First-principles data

Within r2SCAN+rVV10, a free-standing (101) film of 6 cation layers cut from anatase (I41/amd) TiO2 (2×1 cell, bare, doped with 1 Ca for Ti and 1 O vacancy per 39 Å² cell, dopants in the outermost cation layer) (remark: not checked against measurements) is found to have an average effective coordination number (ECN) of calcium atoms of 4.0, a mean Ca–ligand bond length of 2.209 Å, an average Bader charge of Ca of 1.60 e, a separation of the closest Ca–V_O pair of 1.64 Å and an average change in host bond vectors far from the dopant sites of 0.01 Å.